BPSG oxide with atomic ratios B/Si = 3/14 and P/Si = 2/14 (simulation cell Si28B6P4O75), reaction P-O + HF → P-F + H-O of one molecule with one P-O bond, in the product state for a representative 1.57 Å P–O bond, attacked P coordinated by 4 O, leaving O by 1 P and 1 Si at 134° to the bond by r2SCAN+rVV10 (remark: the glass is a bond-switching model) => Bader charge of the attacked P 3.78 e, Bader charge of the leaving O -1.45 e, Bader charge of the molecule's F -0.81 e, Bader charge of the transferred H 0.65 e